DFT results

crystal	symmetry	functional	result	experiment
Sr5Si2N6	P212121	r²SCAN	density ρ 4.51 g/cm³; energy relative to the most stable decomposition products 18 meV/atom; cohesive energy Ec 4.80 eV/atom	-
ZnInAsSe	R3m	r²SCAN	density ρ 5.37 g/cm³; energy relative to the most stable decomposition products 48 meV/atom; cohesive energy Ec 2.88 eV/atom	-
Sc3ZnGa2	P-3m1	r²SCAN	density ρ 5.08 g/cm³; energy relative to the most stable decomposition products 22 meV/atom; cohesive energy Ec 3.79 eV/atom; DOS at EF 0.52 per eV per atom	-
Cd3BeTe4	P-43m	r2SCAN+rVV10	density ρ 5.71 g/cm³; energy relative to the most stable decomposition products 30 meV/atom; cohesive energy Ec 2.71 eV/atom	-
pyrochlore Sm2Pt2O7	-	r²SCAN	density ρ 9.65 g/cm³; energy relative to the most stable decomposition products -100 meV/atom	-
TlSnS3	P-1	r²SCAN	density ρ 5.04 g/cm³; energy relative to the most stable decomposition products 22 meV/atom; cohesive energy Ec 3.27 eV/atom	-
SmAl3(BO3)4	R32	r²SCAN	density ρ 4.25 g/cm³; energy relative to the most stable decomposition products -11 meV/atom	-
Ti8In8ON3	R-3m	r²SCAN	density ρ 6.88 g/cm³; cohesive energy Ec 4.68 eV/atom; DOS at EF 0.439 per eV per atom	-
cubic cesium manganese trifluoride	Pm-3m	r2SCAN+U	density ρ 5.00 g/cm³; energy relative to the most stable decomposition products -15 meV/atom	-
MnMo17N36	Cm	r²SCAN	density ρ 7.18 g/cm³; energy relative to the most stable decomposition products 82 meV/atom; cohesive energy Ec 5.38 eV/atom	-
Cu6Sn5	C2/c	r²SCAN	density ρ 8.33 g/cm³; energy relative to the most stable decomposition products 18 meV/atom; cohesive energy Ec 3.57 eV/atom; DOS at EF 0.30 per eV per atom	Cu6Sn5 (NiAs type, P63/mmc): density 8.28 g/cm³
Pt5AgSi	P4/mmm	r²SCAN	density ρ 16.87 g/cm³; energy relative to the most stable decomposition products 52 meV/atom; cohesive energy Ec 5.45 eV/atom; DOS at EF 0.73 per eV per atom	-
La2Bi4O9	C2	r²SCAN	density ρ 8.25 g/cm³; energy relative to the most stable decomposition products 58 meV/atom; cohesive energy Ec 4.92 eV/atom	-
Pb16Zn4Ti4Nb7SbO48	Cm	r²SCAN	density ρ 8.17 g/cm³; energy relative to the most stable decomposition products 36 meV/atom; cohesive energy Ec 5.30 eV/atom	-
In2Ti2O7	C2/m	r2SCAN+rVV10	density ρ 4.86 g/cm³; energy relative to the most stable decomposition products 56 meV/atom; cohesive energy Ec 5.83 eV/atom	-
K3InP2	Ibam	r²SCAN	density ρ 2.58 g/cm³; energy relative to the most stable decomposition products -23 meV/atom; cohesive energy Ec 2.49 eV/atom	density 2.58 g/cm³ (orthorhombic, X-ray density)
MgBeSi2N4	I-4	r²SCAN	density ρ 3.19 g/cm³; energy relative to the most stable decomposition products 92 meV/atom; cohesive energy Ec 5.54 eV/atom	-
La3AsN2	Pmmn	r²SCAN	density ρ 6.17 g/cm³; energy relative to the most stable decomposition products 52 meV/atom; cohesive energy Ec 5.62 eV/atom	-
chalcopyrite magnesium germanium diarsenide	-	r²SCAN	density ρ 4.14 g/cm³; energy relative to the most stable decomposition products 8 meV/atom	-
NiTi6N4	I4/mmm	r²SCAN	density ρ 5.55 g/cm³; energy relative to the most stable decomposition products 62 meV/atom; cohesive energy Ec 6.23 eV/atom; DOS at EF 0.43 per eV per atom	-
UNi2Si3	I4/mmm	r²SCAN	density ρ 8.07 g/cm³; energy relative to the most stable decomposition products 45 meV/atom; cohesive energy Ec 5.36 eV/atom; DOS at EF 0.55 per eV per atom	-
ErAgW2O8	C2/m	r²SCAN	density ρ 8.53 g/cm³; energy relative to the most stable decomposition products -33 meV/atom	-
Pb2IrO6	Pnnm	r²SCAN	density ρ 9.11 g/cm³; energy relative to the most stable decomposition products 31 meV/atom; cohesive energy Ec 4.28 eV/atom; DOS at EF 0.11 per eV per atom	-
TiV3	P4/nmm	r²SCAN	density ρ 5.66 g/cm³; energy relative to the most stable decomposition products 25 meV/atom; cohesive energy Ec 4.66 eV/atom; DOS at EF 1.22 per eV per atom	-